- C13H15N3O8 [P-1, triclinic]: hybrid DFT (HSE06) calculated band gap 4.2 eV
- Ba2Cr4GeSe10 [P-1, triclinic]: hybrid DFT (HSE06) calculated band gap 1.3 eV [expt.: band gap = 0.64 eV (triclinic)]
- tetragonal silver thiogallate: hybrid DFT (HSE06) calculated band gap 2.2 eV [expt.: band gap = 2.64 eV (chalcopyrite, 298 K, direct)]
- ZrMnAs [P-62m, hexagonal]: DFT (r2SCAN) calculated band gap 0.0 eV
- La2MnZrS6 [P21/c, monoclinic]: hybrid DFT (HSE06) calculated band gap 2.2 eV
- RbNiPaS3 [Cmcm]: hybrid DFT (HSE06) calculated band gap 1.5 eV
- Rb4U5O16Cl2 [P21/c]: hybrid DFT (HSE06) calculated band gap 3.5 eV
- SrLaAlS4 [P21/m]: hybrid DFT (HSE06) calculated band gap 2.6 eV
- Rb3Sc3NpS8 [R-3m]: hybrid DFT (HSE06) calculated band gap 2.8 eV
- LiNbO3-type magnesium titanate [R3c, rhombohedral]: hybrid DFT (HSE06) calculated band gap 5.1 eV [expt.: MgTiO3 (R-3): band gap = 3.7 eV (298 K)]
- Tl3Mn2GeCl9 [P-3m1, trigonal]: hybrid DFT (HSE06) calculated band gap 3.7 eV
- C12H6O3 [C2/c]: hybrid DFT (HSE06) calculated band gap 3.9 eV